tetragonal CuMg2InTe4 [I-42m] | r2SCAN+rVV10 | bulk modulus: 44 GPa
monoclinic As2TeS2 [P2_1] | r2SCAN+rVV10 | bulk modulus: 19 GPa